First-principles data

We ran r2SCAN+U on LiPbNpCl6 [P-31c] and found that its sizes of spin moments (with spin-orbit coupling, Np) is 3.56 μB and its net spin moment (with spin-orbit coupling) is 3.87 μB per formula unit.

When triclinic RbFeSbF6 [P1] is calculated with r2SCAN+U, the sizes of spin moments (with spin-orbit coupling, Fe) is 3.36 μB and the net spin moment (with spin-orbit coupling) is 4.00 μB per formula unit.

When Ni3VTe2S2 [Cmm2] is calculated with DFT (r2SCAN), the sizes of spin moments (with spin-orbit coupling, Ni) is 0.43 μB, the sizes of spin moments (with spin-orbit coupling, V) is 0.25 μB and the net spin moment (with spin-orbit coupling) is 1.94 μB per formula unit.

We ran DFT (r2SCAN) on trigonal TlPdGaF6 [P312] and found that its sizes of spin moments (with spin-orbit coupling, Pd) is 1.42 μB.

We ran DFT (r2SCAN) on monoclinic Rb2KCmF6 [P21/c] and found that its sizes of spin moments (with spin-orbit coupling, Cm) is 6.18 μB and its net spin moment (with spin-orbit coupling) is 6.83 μB per formula unit.

We ran DFT (r2SCAN) on Zr2FeIr [P4/mmm] and found that its sizes of spin moments (with spin-orbit coupling, Fe) is 1.91 μB.

When triclinic KPbCu2Br6 [P1] is calculated with r2SCAN+rVV10, the sizes of spin moments (with spin-orbit coupling, Cu) is 0.31 μB and the net spin moment (with spin-orbit coupling) is 1.00 μB per formula unit.

When monoclinic V3SIBr6 [Cm] is calculated with r2SCAN+U+rVV10, the sizes of spin moments (with spin-orbit coupling, V) is 1.82 μB and the net spin moment (with spin-orbit coupling) is 6.00 μB per formula unit.